Calculated properties

| crystal | space group | case | functional | Ni-Si bond length (most elongated bond of this type) under a tensile strain of 12.5% [Å] |
|---|---|---|---|---|
| nickel monosilicide (NiSi) | Pnma, No. 62 | MnP-type structure, axes b < a < c, in tension along [110], other stresses relaxed | r2SCAN | 2.741 |